DFT results

A surface Hf atom (bonded to 4 O and 4 F; 2.4 Å below the adsorbate-free surface's top heavy atom; one of 3 alike) beside intact adsorbed Sn(NMe2)4 on fluorinated m-HfO₂(-111) at a coverage of 18.3 F atoms nm⁻² (surface concentration Γ = 0.76 nm⁻²) was studied in HSE06 ΔSCF on r2SCAN+rVV10 geometries (remark: its lab check passed, but had no case like this; the surface is metastable, as it has a lower form; its calibration, in a metal, may not carry over; a bond of the surface opens; less sure for a transition metal in a compound), where its Hf 4f7/2 core-level binding energy (CLBE, from the surface's pre-adsorption vacuum level, aligned to one measured peak) equals 24.74 eV.